Calculated properties

formula & space group & case & functional & remark & result \\
\hline
t-phase HfO2 (P42/nmc) with 6.25% La (cation-site basis) and 1.56% compensating O vacancies (O-site basis) & - & in-plane cell vectors of the polar phase's (111) plane scaled by -2% biaxial strain, own orientation of lowest energy, one special quasi-random Hf30La2O63 cell & r2SCAN+rVV10 & not checked against measurements; the tetragonal cell is distorted, and is tetragonal only on average & mean optical permittivity 4.73 \\
otherwise H-passivated (110) surface of Si & - & band of the Si-H stretch of SiH bonded to three Si (3 modes per cell) at the reacting site after the step PH3(g) → PH2* + H* (at two bonded surface atoms (bare Si and bare Si)), cell covering 1.3 square nanometres & rev-vdW-DF2 & the product may have lower forms & harmonic wavenumber (intensity-weighted mean) 2085 cm-1 \\
Al substituting for Co at the Σ3 (112)[1-10] symmetric tilt boundary in fluorite CoSi2 & - & preferred segregation site, areal solute density 1/1.04 nm⁻² & r²SCAN & - & shortest Al-Co distance from the solute 2.31 Å; shortest Al-Si distance from the solute 2.46 Å; Bader charge of the Al solute 1.95 e; Hirshfeld magnetic moment of the Al solute 0.00 μB; Voronoi volume of the Al solute 12.9 Å³ \\
zinc-blende AlAs & F-43m & - & HSE06 (partly with r2SCAN force constants) & - & highest phonon frequency 12.0 THz; direction-averaged slow transverse sound speed 3.28 km/s; direction-averaged fast transverse sound speed 3.79 km/s; direction-averaged longitudinal sound speed 6.10 km/s \\
gas-phase reaction PH2(OMe) → PH2 + OMe & - & - & a collision-limit estimate on PBE0-D3(BJ) & not checked against measurements & log10 of an upper bound on the high-pressure rate constant in s⁻¹ (200 °C) -15.8; log10 of an upper bound on the high-pressure rate constant in s⁻¹ (300 °C) -9.8; log10 of an upper bound on the high-pressure rate constant in s⁻¹ (400 °C) -5.7 \\
surface reaction SiH2I* → SiHI* + H* on the Si-terminated MnP-type RhSi(011) surface (axes b < a < c) & - & - & harmonic transition-state theory on optB88-vdW//rev-vdW-DF2 & the same calculation in rev-vdW-DF2 missed its lab check on barriers & log10 of the forward rate constant in s⁻¹ (200 °C) 9.4; log10 of the forward rate constant in s⁻¹ (300 °C) 10.1; log10 of the forward rate constant in s⁻¹ (400 °C) 10.6; log10 of the backward rate constant in s⁻¹ (300 °C, per site at unit coverages) 9.0 \\
gaseous BaI2⁻ & - & doublet, anion of: barium diiodide & ωB97X-D3(BJ) & - & Hirshfeld charge on the Ba atom 0.02 e; Hirshfeld charge on each I atom -0.51 e; Hirshfeld spin population on the Ba atom 0.96; Hirshfeld spin population on each I atom 0.02 \\
Mg & P6_3/mmc & 1/3[-12-10](10-11) slip & r²SCAN & not checked against measurements & unstable stacking fault energy (also relaxed sideways) 351 mJ/m²; fraction of the slip at the energy's maximum (also relaxed sideways) 0.5 \\
gas-phase oxidative addition MoCp(CO)(NO) + SiH4 → MoH(SiH3)Cp(CO)(NO) & - & - & ωB97M-V//ωB97X-D3(BJ) (ωB97X-V for some structures) & this method missed its lab check on transition metals' reaction enthalpies; the bond is only partly broken in the product & reaction enthalpy at 298 K -146.8 kJ/mol; Gibbs energy of reaction at 100 °C and 1 bar -89.9 kJ/mol; Gibbs energy of reaction at 200 °C and 1 bar -74.5 kJ/mol; Gibbs energy of reaction at 300 °C and 1 bar -59.3 kJ/mol; Gibbs energy of reaction at 400 °C and 1 bar -44.3 kJ/mol \\
an adatom of Bi on free-standing monolayer GaSe & - & - & r2SCAN+rVV10 & not checked against measurements & binding energy of the free neutral atom to the sheet (positive if bound) 0.24 eV \\
SiO2 & P3121 & α-quartz structure, in shear on (0001) along [-12-10], other stresses relaxed & r²SCAN & the indices depend on the axes' setting, which may be turned 180° about c from the usual one & distance between the Si-O neighbours that the load stretches most (at 0% shear strain) 1.613 Å; distance between the Si-O neighbours that the load stretches most (at 1.4% shear strain) 1.614 Å; distance between the Si-O neighbours that the load stretches most (at 3.5% shear strain) 1.617 Å; distance between the Si-O neighbours that the load stretches most (at 7% shear strain) 1.622 Å; distance between the Si-O neighbours that the load stretches most (at 10.5% shear strain) 1.627 Å \\
vacancy-compensated Sn-doped zinc-blende Zn0.67Mg0.33O (Sn on 2.08% and vacancies on 2.08% of cation sites) & - & stress-free, Zn30Mg16SnO48 SQS supercell, one configuration & HSE06 on r2SCAN+rVV10 geometries & not checked against measurements & energy relative to the wurtzite phase 43.5 meV per formula unit \\
the gas-phase reaction CH3CH2OH + Si(OH)(OSiH3)3 → H2O + Si(OSiH3)3(OCH2CH3) & - & second reactant: a molecular model of a lone silanol; surface modeled: silica & transition-state theory with Eckart tunneling on ωB97M-V//ωB97X-D3(BJ) & not checked against measurements & log10 of the reaction probability per collision (100 °C, high-pressure limit) -18.0; log10 of the reaction probability per collision (200 °C, high-pressure limit) -15.9; log10 of the reaction probability per collision (300 °C, high-pressure limit) -14.5; log10 of the reaction probability per collision (400 °C, high-pressure limit) -13.4 \\
single Ru adatom on one layer of pseudomorphic Ir on Cu(111) & - & - & transition-state theory on r2SCAN+rVV10 & not checked against measurements; a lower route may have been missed; functionals disagree on its spin; the added element's arrangement is assumed; the prefactor is assumed, and may be tenfold off & rate per path of hopping in the easiest direction (25 °C) 1400 s⁻¹; rate per path of hopping in the easiest direction (100 °C) 160000 s⁻¹; rate per path of hopping in the easiest direction (250 °C) 3.5e+07 s⁻¹; rate per path of hopping in the easiest direction (400 °C) 7.6e+08 s⁻¹ \\
gas-phase reaction RhCp(C2H4)2 → Rh(C2H4)2 + Cp & - & - & ωB97M-V//PBE0-D3(BJ) & not checked against measurements; unsure, as CCSD(T) disagrees & bond dissociation enthalpy at 298 K 328.4 kJ/mol; Gibbs energy of reaction at 298 K and 1 bar 270 kJ/mol; Gibbs energy of reaction at 500 K and 1 bar 230 kJ/mol; Gibbs energy of reaction at 700 K and 1 bar 190 kJ/mol \\
BN & F-43m & H_i, q = +1, defect density 1×10²⁰ cm⁻³, RTA at 300 K, without phonon-carrier scattering & HSE06 (partly with r2SCAN force constants) + T-matrix and Boltzmann transport & the same calculation in r2SCAN missed its lab check on dopants that give free carriers; the defect's scattering is probably a little low; from a small supercell, whose images affect the defect strongly; rough, as an atom is too loosely held to be harmonic & phonon frequency (below which 50% of the heat is carried) 9.4 THz; phonon mean free path (below which 50% of the heat is carried) 140 nm \\